r²SCAN gives Li4OsH6 [R-3c] a net spin moment of 0.0 μ_B/atom.

r²SCAN predicts that DyNi4P2 [P42/mnm] (remark: 4f moments left out) has a net spin moment of 0.0 μ_B/atom.

GGA-PBE gives CsTh2Te6 [Amm2] a net spin moment of 0.0 μ_B/atom.

r²SCAN predicts that DyRhSi [Pnma] (remark: 4f moments left out) has a net spin moment of 0.0 μ_B/atom.

r²SCAN gives CaCu5 [P6/mmm] a net spin moment of 0.0 μ_B/atom.

GGA-PBEsol predicts that Rh2Cu [P-3m1] has a net spin moment of 0.0 μ_B/atom.

r2SCAN+rVV10 predicts that LaBS3 [Pna21] has a net spin moment of 0.0 μ_B/atom.

r²SCAN predicts that Zr2Ga6H [I4/mmm] has a net spin moment of 0.0 μ_B/atom.

r²SCAN predicts that Zr2Ru2PtGe2 [P-4m2] has a net spin moment of 0.0 μ_B/atom.

r²SCAN gives Nb5B8S2 [P-3m1] a net spin moment of 0.0 μ_B/atom.

r²SCAN predicts that LaCuAs2 [I4/mmm] has a net spin moment of 0.0 μ_B/atom.

r2SCAN+rVV10 gives LaGeBr [R-3m] a net spin moment of 0.0 μ_B/atom.